Simulation summary

With LAK with a full core hole on r²SCAN geometries, we obtain for an O atom (of a hydroxyl; neighbours In at 2.24 Å (which has 6 O), In at 2.25 Å (6 O), In at 2.25 Å (5 O); H at 0.977 Å; 0.98 Å from the defect) at interstitial H (charge +1; as a hydroxyl; nearest metals In at 2.8 Å, In at 2.8 Å, Ga at 2.8 Å, In at 2.9 Å and Ga at 2.9 Å) in amorphous InGaZnO4 of low density (4.75 g/cm³) (1 eV broadening, energy scale calibrated to ZnO's measured peak) (remark: such values missed their lab check; a learned potential made the glass) a photon energy at which the O K-edge absorption cross section first reaches 0.25 Mb of 533.57 eV, a centre of gravity of the oxygen K-edge X-ray absorption spectrum over 528–548 eV of 539.05 eV, a 1st peak energy in O K-XANES (of 2 peaks) of 535.9 eV and an absorption peak position E_peak at the O K edge (peak 2 of 2) of 538.6 eV.